First-principles data

ScCo2Ga [Cmcm], on the lattice of ScPt2Ga | HSE12s | calculated band gap 0.00 eV
Rh4NiPtAl6 [C2/m] | MACE-MPA-0 (machine-learned potential) | bulk modulus 192 GPa
In3GaSe3S [R3m], +2.4% shear strain between [11-20] and [0001] | vdW-DF2 | hole mass (harmonic mean over directions) 0.135 m_e
GeH2I2 [C2/m] | r²SCAN+rVV10 (remark: doubtful) | hole mass (harmonic mean over directions) 1.205 m_e
MgLaIrGe2 [I-4m2], +2.4% uniaxial strain along [001] | DFT-r2SCAN | density of states within about 0.2 eV of the Fermi level 0.430 states/eV per atom | energy relative to the unstrained cell 4.743 meV/atom | uniaxial stress, positive in tension 3.151 GPa
La2CuO4 [Cmce], -3% biaxial strain in the (001) plane | SevenNet-l3i5 (machine-learned potential) | energy relative to the unstrained cell 14.14 meV/atom | mean in-plane stress, positive in tension -5.473 GPa
VNi2Te6 [C2/m] | PBEsol+DMFT | largest lasting moment of a d shell in the paramagnet 2.050 μB | largest instantaneous moment of a d shell 2.553 μB
Fe6IrAl [R-3m] | DFT-HSE06 | net magnetic moment 2.27 μB per atom
CsMg3CdP3 [Pmm2] | MACE-MPA-0 (machine-learned potential) | formation energy -0.54 eV per atom
alpha-Li3N, -2% biaxial strain in the (0001) plane | AM05 | energy relative to the unstrained cell 4.690 meV/atom | mean in-plane stress, positive in tension -3.413 GPa
Cu3Pt2Ni [P3m1] | OFR2 (remark: doubtful: it includes the strain energy of another functional's geometry) | formation energy -0.02 eV per atom
CaY3Al8 [R3m], -1% biaxial strain in the (0001) plane | MACE-MPA-0 (machine-learned potential) | energy relative to the unstrained cell 1.951 meV/atom | mean in-plane stress, positive in tension -1.564 GPa
Nb2MoReSe8 [P3m1], -1% biaxial strain in the (0001) plane | DFT-HSE06 | calculated band gap 0.00 eV
V2Mo5 [C2/m] | DFT-PBEsol | volume 14.6 Å³ per atom
CaPdGa [P21/c] | DFT-r2SCAN | volume 20.7 Å³ per atom
In2Al3AsSb4 [R3m] | optB88-vdW | volume 31.5 Å³ per atom
TiHf2VO8 [C222], +2% biaxial strain in the (100) plane | PBEsol+DMFT | largest lasting moment of a d shell in the paramagnet 0.986 μB | largest instantaneous moment of a d shell 1.537 μB
FePtNiCu [I-4m2] | MACE-MPA-0 (machine-learned potential) | formation energy -0.15 eV per atom
Al5P4As [R-3m] | MACE-MPA-0 (machine-learned potential) | volume 16.6 Å³ per atom
Hg3Be2Te5 [R-3m] | DFT-PBEsol | volume 23.8 Å³ per atom
SrCu2GeS4 [I-42m], on the lattice of CaCu2GeS4 | DFT-HSE06 | onset of strong absorption (10 per μm) 3.516 eV | reflectance at 589 nm 18.48 % | refractive index at 589 nm 2.508 | extinction coefficient at 589 nm 0.000 | refractive index at 193 nm 2.395 | extinction coefficient at 193 nm 1.377
Tl2Cu2ZrSe4 [C2/m], +1% biaxial strain in the (001) plane | DFT-HSE06 | calculated smallest direct gap 1.005 eV
Sn2Cd3Se2Te3 [Imm2] | DFT-PBEsol | calculated band gap 0.00 eV
YCu [Cmcm] | AM05 | density of states within about 0.2 eV of the Fermi level 0.842 states/eV per atom | mean Fermi velocity 3.103 10⁵ m/s